Simulation summary

CrFeB4 (P-6m2, #187) by PBEsol → lowest optical phonon at the zone centre (negative if imaginary) 271.3 cm⁻¹
2H-aluminum phosphide, ε_biax = -3.6% in the (11-20) plane, all other strains zero by WC → lowest optical phonon at the zone centre (negative if imaginary) 79.93 cm⁻¹
Cu3Au-type TiPt3 by PBE → lowest optical phonon at the zone centre (negative if imaginary) 101.3 cm⁻¹
Fe4Co5Pt (Cmmm) by PET-OMat-S (machine-learned potential) → lowest optical phonon at the zone centre (negative if imaginary) -97.26 cm⁻¹
iridium oxide, freestanding sheet by vdW-DF → lowest optical phonon at the zone centre (negative if imaginary) 401.3 cm⁻¹
AgZn2OH3 (P4/mmm, #123) by MACE-MPA-0 (machine-learned potential) → lowest optical phonon at the zone centre (negative if imaginary) -277.9 cm⁻¹
Mg2ZnCl6 (C2/m, #12) by PBE+D3(BJ) → lowest optical phonon at the zone centre (negative if imaginary) 84.43 cm⁻¹, mean electronic relative permittivity 3.098, long-wavelength refractive index (mean over directions) 1.760
VMoC2 (P4/mmm, #123) by PBE → lowest optical phonon at the zone centre (negative if imaginary) 188.3 cm⁻¹
ZrNbN2 (P4/mmm), +3.6% biaxial strain in the (001) plane by PBE → lowest optical phonon at the zone centre (negative if imaginary) 118.8 cm⁻¹
MgBi2TiS6 (R3, #146) by PBEsol → lowest optical phonon at the zone centre (negative if imaginary) 58.12 cm⁻¹
GeSiC2 (P63mc, #186) by PBE → lowest optical phonon at the zone centre (negative if imaginary) 125.8 cm⁻¹, mean electronic relative permittivity 7.549, long-wavelength refractive index (mean over directions) 2.748, birefringence (extraordinary less ordinary index) 0.073
wurtzite zinc selenide by PBE → lowest optical phonon at the zone centre (negative if imaginary) 54.63 cm⁻¹
phosphorus (Cmce, #64), at 1 GPa by PBE+D3(BJ) → lowest optical phonon at the zone centre (negative if imaginary) 79.66 cm⁻¹
boron arsenide (P3m1, #156) by r²SCAN+rVV10 → lowest optical phonon at the zone centre (negative if imaginary) 28.76 cm⁻¹
HfSSe (P3m1), +6.75% shear strain between [1-100] and [0001] by rev-vdW-DF2 → lowest optical phonon at the zone centre (negative if imaginary) 97.24 cm⁻¹
CuCd2Zn3O6 (P3m1, #156) by PET-OMat-S (machine-learned potential) → lowest optical phonon at the zone centre (negative if imaginary) 34.64 cm⁻¹